Calculated properties

v2-sregTM predicts that modified-fluorite RuO₂ has an average DOS within approximately ±0.4 eV of the Fermi level of 0.527 states/eV per atom.
WC predicts that a neutral molybdenum interstitial in molybdenum platinum silicide (MoPt₂Si₃) (Pmc2₁, #26) (24-atom cell) has an average DOS within approximately ±0.4 eV of the Fermi level of 0.311 states/eV per atom.
HSE06 predicts that neutral scandium on the magnesium site (next to 8 Mg and 4 Sc) in intermetallic Mg₅Sc₄ (I4/mmm, #139) (27-atom cell) (remark: doubtful: the average over energy may be far from the value at the Fermi level itself, and can even change the other way) has an average DOS within approximately ±0.4 eV of the Fermi level of 0.750 states/eV per atom.
HSE06 gives magnesium titanium carbide (MgTi₃C) (Pm-3m, #221) an average DOS within approximately ±0.4 eV of the Fermi level of 0.418 states/eV per atom.
HSE12s predicts that a neutral silver monovacancy (site 2 of 3) in intermetallic PtAg₅ (P4/mmm, #123) (24-atom cell) has an average DOS within approximately ±0.4 eV of the Fermi level of 0.274 states/eV per atom.
r2SCAN gives substitutional aluminum on the zinc site (12-fold site) in intermetallic Sc₂Cu₂Zn₃ (C2/m, #12) (1 in 12) an average DOS within approximately ±0.4 eV of the Fermi level of 0.563 states/eV per atom.
HSE06 gives La₆Au₃Cd₂Cu₁₀Sn₉ (P2, #3) (far pair) an average DOS within approximately ±0.4 eV of the Fermi level of 0.354 states/eV per atom.
HSE06 predicts that substitutional indium on the germanium site in thorium iron germanide (ThFe₂Ge₂) (I4/mmm, #139) (1 in 10) has an average DOS within approximately ±0.4 eV of the Fermi level of 0.398 states/eV per atom.